Calculated properties

Y2MgSn2 (Immm) / r²SCAN / position of the reflectivity dip: 460 nm / reflectance at the dip minimum: 45 %
Zr5Pb3Sb (P63/mcm) / r²SCAN / position of the reflectivity dip: 560 nm / reflectance at the dip minimum: 43 %
La2Ir3CuSi4 (P-4m2) / r²SCAN / position of the reflectivity dip: 410 nm / reflectance at the dip minimum: 34 %
Zr2AuGe2 (P4/mbm) / r²SCAN / position of the reflectivity dip: 560 nm / reflectance at the dip minimum: 47 %
Ba2CuIO6 (No. 139) / r²SCAN / position of the reflectivity dip: 430 nm / reflectance at the dip minimum: 5 %
BiTeO4 (C2/c) / r²SCAN / position of the reflectivity dip: 730 nm / reflectance at the dip minimum: 8 %
LaAuZnAl2 (No. 119) / r²SCAN / position of the reflectivity dip: 670 nm / reflectance at the dip minimum: 48 %
SrY4S5 (No. 12) / r²SCAN / position of the reflectivity dip: 390 nm / reflectance at the dip minimum: 4 %
LaPt2Al2 (I4/mmm) / r²SCAN / position of the reflectivity dip: 430 nm / reflectance at the dip minimum: 38 %
YZnIn (No. 187) / r²SCAN / position of the reflectivity dip: 590 nm / reflectance at the dip minimum: 42 %
Rh5Zn (No. 123) / r²SCAN / position of the reflectivity dip: 430 nm / reflectance at the dip minimum: 72 %
GeV4Se4S4 (F-43m) / r²SCAN / position of the reflectivity dip: 630 nm / reflectance at the dip minimum: 25 %